Simulation summary

a (001)-oriented orthorhombic Zr2Rh3Si4 surface in #64 was studied in r²SCAN, where its WF equals 4.21 eV. monoclinic Tl2MoO6 in #13 was studied in r²SCAN, where its volume per atom equals 13.3 Å³ per atom. rhombohedral BaSiF6 in #166 was studied in diffusion Monte Carlo on cohesion (with LDA's fixed nodes, against r2SCAN+rVV10), where its diffusion Monte Carlo correction to the cohesive energy equals -0.03 eV per atom. hexagonal Fe6In7GaO21 in #176 was studied in LDA+U, by the generalised Bloch theorem, where its spin-spiral wavelength λ (generalised Bloch theorem) equals 13 angstrom. Within r²SCAN, Au2ScRuO6 in P2/m is found to have a maximum local magnetic moment of 1.36 μB, a magnetisation μ_0M of 0.00 T, an abs(P(E_F)) of 0.00 % and a lowest energy among non-FM spin configurations, referenced to FM of -7 meV per magnetic atom. Within r²SCAN, a (102)-oriented tetragonal Nb4V12SiB9 surface in #124 is found to have a γ_surf of 3.36 J/m^2. Within r²SCAN, cubic BaRuBe12 in #226 is found to have a formation energy of 0.13 eV per atom. Within r²SCAN, orthorhombic Cu3Sn in #63 is found to have a formation energy of 0.03 eV per atom. Measurements on Cu3Sn (ε) find a formation enthalpy of -30 kJ/mol. RbFeSiO4 in P21/c was studied in r2SCAN+U, where its formation energy equals -2.44 eV per atom. Co3B7O13Br in Cc was studied in r²SCAN, where its bulk elastic modulus equals 147 GPa. Within HSE, rhombohedral LaYO3 in #148 is found to have a calculated E_g^dir of 5.88 eV and a bandgap calculated with spin–orbit coupling (SOC) of 5.45 eV. triclinic Cu2Hg2O5 in #1 was studied in r2SCAN+rVV10, where its theoretical density equals 9.28 g/cc, its energy relative to the most stable decomposition products equals 34 meV per atom and its cohesive energy equals 3.21 eV per atom. Within HSE, triclinic K8Sr2W4ReO20(AsO4) in #1 (NM calculation) is found to have a calculated E_g^dir of 3.92 eV and a theoretical density of 3.91 g/cc. triclinic ZrMo2O5 in #2 was studied in r²SCAN, where its volume per atom equals 11.8 Å³ per atom. Within r2SCAN+rVV10, triclinic FeInIrS5 in #2 is found to have a volume per atom of 17.9 Å³ per atom. Within r2SCAN+U, a (103)-oriented tetragonal Al2VO4 surface in #91 (remark: may be polar) is found to have a γ_surf of 1.98 J/m^2. Ba3Ca2(BO3)3Cl in C2221 was studied in r²SCAN, where its theoretical density equals 4.19 g/cc, its energy relative to the most stable decomposition products equals 37 meV per atom and its cohesive energy equals 6.15 eV per atom. Within r2SCANh, monoclinic Li3Mo4O5N3 in #8 is found to have a formation energy of -1.43 eV per atom. Within r²SCAN, TiSn3 in Cmce (no spin) is found to have a formation energy of -0.04 eV per atom. Within r2SCAN+rVV10, Mn7As3 in P4/nmm is found to have a theoretical density of 6.77 g/cc, an energy relative to the most stable decomposition products of 7 meV per atom, a cohesive energy of 3.68 eV per atom and an electronic density of states at the Fermi level N(E_F) of 0.42 per eV per atom. Within r2SCAN+rVV10, tetragonal LiCuTe in #129 is found to have a magnetization M of 0.00 μ_B/atom. tetragonal Mn2GeO4 in #122 was studied in r²SCAN, where its largest altermagnetic splitting between spin-up and spin-down bands equals 0.14 eV, its average AM spin splitting equals 0.023 eV and its stabilization energy of the best altermagnetic state over the best non-altermagnetic state equals 18.1 meV per magnetic atom. orthorhombic Mn3Co in #63 was studied in r²SCAN, where its magnetization M equals 1.12 μ_B/atom. Within r2SCAN+U, cubic CoIr2O4 in #227 is found to have a theoretical density of 10.43 g/cc and an energy relative to the most stable decomposition products of 228 meV per atom.